{"compound": "second transition state in the aqueous cleavage of the Si-H bond of SiH(SiH3)2-H (a cluster model of silicon) by HF2⁻", "system": "3 further explicit waters, etchant at 1 mol/L, associative path; at this point: Si-H breaks and H transfer", "method": "B3LYP-D4/C-PCM", "Si(central)–H(leaving) bond length [Å]": 1.853, "imaginary frequency magnitude [cm^-1]": 143}
{"compound": "intermediate in the aqueous cleavage of the Si-H bond of SiH(GeH3)F-H (a cluster model of SiGe) by water", "system": "3 further explicit waters, in pure water, associative path; at this point: adduct", "method": "B3LYP-D4/C-PCM", "Si(central)–H(leaving) bond length [Å]": 1.490, "silicon–oxygen distance in the new bond [Å]": 1.866, "angle between the newly bound group and the leaving group at the reaction center [deg]": 91}
{"compound": "gaseous SiH(OH)3⁺", "system": "doublet, cation of: trihydroxysilane", "method": "ωB97X-D3(BJ)", "center-to-ligand Si-H separation [Å]": 1.963, "center-to-ligand Si-O separation [Å]": 1.577, "H-Si-O bond angle [deg]": 95, "oxygen–silicon–oxygen angle [deg]": 119}
{"compound": "transition state for the oxidative addition reaction Ir(CH2CHCH2)(CO)2 + SiH2Cl2 → IrH(CH2CHCH2)(SiHCl2)(CO)2 in the gas phase", "system": "S = 0 pathway", "method": "ωB97X-D3(BJ)", "Si···H separation in the bond undergoing cleavage [Å]": 1.48, "Mayer bond order for the Si-H bond being cleaved": 0.88, "length of the forming Ir–Si bond [Å]": 3.08, "Mayer's bond order for the nascent iridium-silicon bond": 0.14, "length of the forming Ir–H bond [Å]": 2.29, "Mayer's bond order for the nascent iridium-hydrogen bond": 0.06}
{"compound": "gas-phase oxidative addition Ru(chd)(CO)2 + SiH4 → RuH(SiH3)(chd)(CO)2", "system": "chd: 1,3-cyclohexadiene", "method": "ωB97X-D3(BJ)", "remark": "the bond is only partly broken in the product", "r(Si···H) in the product (cleaved bond) [Å]": 1.90, "Mayer's bond order for the ruptured silicon-hydrogen bond in the reaction product": 0.32, "new Ru–Si bond length in the product [Å]": 2.41, "Mayer bond order (MBO) of the newly formed Ru–Si bond in the product": 0.72, "new Ru–H bond length in the product [Å]": 1.64, "Mayer bond order (MBO) of the newly formed Ru–H bond in the product": 0.57}
{"compound": "second transition state in the aqueous cleavage of the Si-H bond of Si(OH)2F-H by F⁻", "system": "3 further explicit waters, etchant at 1 mol/L, associative path; at this point: Si-H breaks", "method": "B3LYP-D4/C-PCM", "Si(central)–H(leaving) bond length [Å]": 2.449, "imaginary frequency magnitude [cm^-1]": 311}
{"compound": "ligand-exchange pathway from SiCl4 + AlH3 to SiHCl3 + AlH2Cl in the gas phase", "method": "ωB97X-D3(BJ)", "length of the new silicon–hydrogen bond in the first reaction product [Å]": 1.47, "MBO(Si–H) for the new bond in the first product": 0.94, "Hirshfeld atomic charge of silicon in product 1 [e]": 0.35, "Al–Cl internuclear separation for the new bond in the second-listed product [Å]": 2.10, "Al–Cl Mayer bond order in the second product (new bond)": 1.18, "Hirshfeld partial charge q(Al) in the second product [e]": 0.52}
{"compound": "the second transition state in the aqueous cleavage of the Si-H bond of Si(GeH3)(OH)2-H (a cluster model of SiGe) by HF", "system": "3 further explicit waters, etchant at 1 mol/L, associative path; at this point: Si-H breaks and H transfer", "method": "B3LYP-D4/C-PCM", "Si(central)–H(leaving) bond length [Å]": 1.714, "imaginary frequency magnitude [cm^-1]": 658}
{"compound": "gaseous SiH3", "system": "name: silyl radical", "method": "ωB97X-D3(BJ)", "center-to-ligand Si-H separation [Å]": 1.484, "hydrogen–silicon–hydrogen angle [deg]": 111}
{"compound": "first transition state in the aqueous oxidation of the Si-H bond of Si(OH)2F-H by H2O2", "system": "3 further explicit waters, etchant at 1 mol/L, multistep oxidation; at this point: Si-O forms and 2 H transfers", "method": "B3LYP-D4/C-PCM", "Si(central)–H(leaving) bond length [Å]": 1.480, "imaginary frequency magnitude [cm^-1]": 48, "length of the forming Si–O bond [Å]": 1.837, "∠(incoming group···central atom–leaving group) [deg]": 90}
{"compound": "second transition state in the aqueous oxidation of the Si-H bond of Si(GeH3)(SiH3)(OH)-H (a cluster model of SiGe) by HO2⁻", "system": "3 further explicit waters, etchant at 1 mol/L, multistep oxidation; at this point: H-O forms, Si-H breaks, O-O breaks and H transfer", "method": "B3LYP-D4/C-PCM", "Si(central)–H(leaving) bond length [Å]": 1.625, "imaginary frequency magnitude [cm^-1]": 633}
{"compound": "Si(SiH3)3-H in water", "system": "reactant, before attack at the bond written as a dash", "method": "B3LYP-D4/C-PCM", "Si(central)–H(leaving) bond length [Å]": 1.491}
{"compound": "gaseous SiH2(OH2)", "method": "PBE0-D3(BJ)", "interatomic distance between the central silicon atom and the hydrogen atom of the ligand [Å]": 1.522, "interatomic distance between the central silicon atom and the oxygen atom of the ligand [Å]": 2.063, "intrinsic atomic orbital charge on the central Si [e]": 0.08, "q_Bader(Si), central atom [e]": 1.38}
{"compound": "Si(OSiH3)(SiH3)2-H in water", "system": "reactant, before attack at the bond written as a dash", "method": "B3LYP-D4/C-PCM", "Si(central)–H(leaving) bond length [Å]": 1.487}
{"compound": "the first transition state in the aqueous oxidation of the Si-H bond of SiH2(SiH3)-H (a cluster model of silicon) by HO2⁻", "system": "3 further explicit waters, etchant at 1 mol/L, multistep oxidation; at this point: Si-O forms", "method": "B3LYP-D4/C-PCM", "Si(central)–H(leaving) bond length [Å]": 1.489, "imaginary frequency magnitude [cm^-1]": 65, "length of the forming Si–O bond [Å]": 2.254, "∠(incoming group···central atom–leaving group) [deg]": 76}
{"compound": "first transition state in the aqueous oxidation of the Si-H bond of Si(OH)2F-H by peracetic acid", "system": "3 further explicit waters, etchant at 1 mol/L, multistep oxidation; at this point: Si-O forms and H transfer", "method": "B3LYP-D4/C-PCM", "Si(central)–H(leaving) bond length [Å]": 1.470, "imaginary frequency magnitude [cm^-1]": 230, "length of the forming Si–O bond [Å]": 2.148, "∠(incoming group···central atom–leaving group) [deg]": 75}
{"compound": "third intermediate in the aqueous cleavage of the Si-H bond of Si(SiH3)(NH2)(OH)-H (a cluster model of silicon with nitrogen) by F⁻", "system": "3 further explicit waters, etchant at 1 mol/L, associative path; at this point: adduct", "method": "B3LYP-D4/C-PCM", "Si(central)–H(leaving) bond length [Å]": 1.532, "silicon–fluorine distance in the new bond [Å]": 1.772, "angle between the newly bound group and the leaving group at the reaction center [deg]": 90}
{"compound": "abstraction transition state of SiH4(g) + O(g) → SiH3(g) + OH(g)", "system": "along the triplet reaction coordinate", "method": "ωB97X-D3(BJ)", "remark": "a structure keeps a stray imaginary mode", "Si···H separation in the bond undergoing cleavage [Å]": 1.58, "Mayer bond order for the Si-H bond being cleaved": 0.69, "length of the forming O–H bond [Å]": 1.42, "Mayer's bond order for the nascent oxygen-hydrogen bond": 0.31}
{"compound": "gaseous SiHClBrI⁻", "system": "doublet, anion of: bromochloroiodosilane", "method": "ωB97X-D3(BJ)", "Si–H distance [Å]": 1.487, "Si–Cl distance [Å]": 2.113, "Si–Br distance [Å]": 2.407, "Si–I distance [Å]": 2.697, "Br-Si-Cl bond angle [deg]": 101, "Br-Si-H bond angle [deg]": 96}
{"compound": "third transition state in the aqueous cleavage of the Si-H bond of SiH2(GeH3)-H (a cluster model of SiGe) by OH⁻", "system": "3 further explicit waters, etchant at 1 mol/L, associative path; at this point: H transfer", "method": "B3LYP-D4/C-PCM", "Si(central)–H(leaving) bond length [Å]": 3.392, "imaginary frequency magnitude [cm^-1]": 1137}
{"compound": "the second transition state in the aqueous cleavage of the Si-H bond of Si(SiH3)(PH2)(OH)-H (a cluster model of silicon with phosphorus) by water", "system": "3 further explicit waters, in pure water, associative path; at this point: Si-H breaks and H transfer", "method": "B3LYP-D4/C-PCM", "Si(central)–H(leaving) bond length [Å]": 1.796, "imaginary frequency magnitude [cm^-1]": 913}
{"compound": "the intermediate in the aqueous cleavage of the Si-H bond of Si(GeH3)(OH)2-H (a cluster model of SiGe) by OH⁻", "system": "3 further explicit waters, etchant at 1 mol/L, associative path; at this point: adduct", "method": "B3LYP-D4/C-PCM", "Si(central)–H(leaving) bond length [Å]": 1.496}
{"compound": "gas-phase abstraction SiH(N(CH3)2)3 + OH → Si(N(CH3)2)3 + H2O", "method": "ωB97X-D3(BJ)", "distance between the Si and H atoms of the reacting bond in the first reactant [Å]": 1.49, "Mayer's bond order for the reacting silicon-hydrogen bond in the first-listed reactant": 0.97, "Hirshfeld atomic charge on silicon in reactant 1 [e]": 0.41}
{"compound": "vapor-phase conversion of Co(CO)2(NO) into CoH(SiHCl2)(CO)2(NO) via SiH2Cl2 oxidative addition", "method": "ωB97X-D3(BJ)", "d(Si–H) of the reacting bond in the second reactant [Å]": 1.47, "MBO of the reacting Si–H bond in reactant 2": 0.94, "Hirshfeld atomic charge q(Si) in the second reactant [e]": 0.35}
{"compound": "the second transition state in the aqueous cleavage of the Si-H bond of Si(OSiH3)3-H (a cluster model of silicon's native oxide) by H2F3⁻", "system": "3 further explicit waters, etchant at 1 mol/L, associative path; at this point: Si-F forms and H transfer", "method": "B3LYP-D4/C-PCM", "Si(central)–H(leaving) bond length [Å]": 1.491, "imaginary frequency magnitude [cm^-1]": 101, "length of the forming Si–F bond [Å]": 2.358, "∠(incoming group···central atom–leaving group) [deg]": 78}
{"compound": "vapor-phase conversion of Ni(CO)3 into NiH(SiH3)(CO)3 via SiH4 oxidative addition", "method": "ωB97X-D3(BJ)", "remark": "a species has a lower, rearranged form", "r(Si···H) in the product (cleaved bond) [Å]": 3.78, "Mayer's bond order for the ruptured silicon-hydrogen bond in the reaction product": 0.10, "new Ni–Si bond length in the product [Å]": 2.29, "Mayer bond order (MBO) of the newly formed Ni–Si bond in the product": 0.73, "new Ni–H bond length in the product [Å]": 1.49, "Mayer bond order (MBO) of the newly formed Ni–H bond in the product": 0.70}
{"compound": "first transition state in the aqueous oxidation of the Si-H bond of Si(GeH3)3-H (a cluster model of SiGe) by HO2⁻", "system": "3 further explicit waters, etchant at 1 mol/L, multistep oxidation; at this point: Si-O forms", "method": "B3LYP-D4/C-PCM", "Si(central)–H(leaving) bond length [Å]": 1.531, "imaginary frequency magnitude [cm^-1]": 81, "length of the forming Si–O bond [Å]": 2.277, "∠(incoming group···central atom–leaving group) [deg]": 177}
{"compound": "transition state of the gas-phase silylation WH2Cp2 + Si2H6 → WH(SiH3)Cp2 + SiH4", "system": "S = 0 pathway", "method": "ωB97X-D3(BJ)", "length of the forming Si–H bond [Å]": 2.31, "Mayer's bond order for the nascent silicon-hydrogen bond": 0.10}
{"compound": "gas-phase oxidative addition Ru(PhEt) + SiH4 → RuH(PhEt)(SiH3)", "system": "PhEt: ethylbenzene", "method": "ωB97X-D3(BJ)", "r(Si···H) in the product (cleaved bond) [Å]": 2.27, "Mayer's bond order for the ruptured silicon-hydrogen bond in the reaction product": 0.14, "new Ru–Si bond length in the product [Å]": 2.34, "Mayer bond order (MBO) of the newly formed Ru–Si bond in the product": 0.94, "new Ru–H bond length in the product [Å]": 1.61, "Mayer bond order (MBO) of the newly formed Ru–H bond in the product": 0.80}
{"compound": "gas-phase ligand exchange SiH3N(CH3)2 + SiH3N(CH3)2 → SiH2(N(CH3)2)2 + SiH4", "method": "ωB97X-D3(BJ)", "Si-H distance (reacting bond in the reactant) [Å]": 1.49, "Si-H Mayer bond order (reacting bond in the reactant)": 0.95, "Si-N distance (reacting bond in the reactant) [Å]": 1.72, "Si-N Mayer bond order (reacting bond in the reactant)": 1.11, "Hirshfeld charge on the Si in the reactant [e]": 0.34}
{"compound": "gaseous SiH2(PH3)⁺", "system": "doublet, cation of: dihydrido(phosphine)silicon", "method": "ωB97X-D3(BJ)", "center-to-ligand Si-H separation [Å]": 1.476, "Si–P distance [Å]": 2.282, "hydrogen–silicon–hydrogen angle [deg]": 118, "H-Si-P bond angle [deg]": 104}
{"compound": "the first transition state in the aqueous cleavage of the Si-H bond of SiH(GeH3)2-H (a cluster model of SiGe) by HF2⁻", "system": "3 further explicit waters, etchant at 1 mol/L, associative path; at this point: Si-F forms", "method": "B3LYP-D4/C-PCM", "Si(central)–H(leaving) bond length [Å]": 1.485, "imaginary frequency magnitude [cm^-1]": 57, "length of the forming Si–F bond [Å]": 2.054, "∠(incoming group···central atom–leaving group) [deg]": 83}